Calculated properties

formula & system & functional & remark & result \\
\hline
*Si2H6 + *F → *SiH3SiH2 + *HF on the mixed Si/Ti-terminated Ti5Si3(0001) surface & - & RPBE//rev-vdW-DF2 & not checked against measurements; the program warned about an electronic state & reaction energy at infinite separation of the adsorbed species 1.91 eV \\
rupture of the silicon–oxygen bond of the low-k organosilicate model compound Si(CH3)(OH)2-OSiH3 by H3PO4 in an aqueous medium & 4 further explicit waters, etchant at 1 mol/L, associative path & r²SCAN-D4/SMD//B3LYP-D4 & this method missed its lab check & free energy of the pre-reaction complex with respect to the isolated reactants at 25 °C 10.6 kJ/mol; Gibbs free energy of the first transition state (Si-O bond formation) relative to the separated reactants at 25 °C 67.2 kJ/mol; ΔG(INT) vs. separated reactants (adduct, 25 °C) 62.3 kJ/mol; ΔG_TS2 (Si-O breaking + H transfer, T = 25 °C, relative to the free reactants) 67.2 kJ/mol; Gibbs energy ΔG of the post-reactive complex relative to the reactants at infinite separation (25 °C) 16.2 kJ/mol \\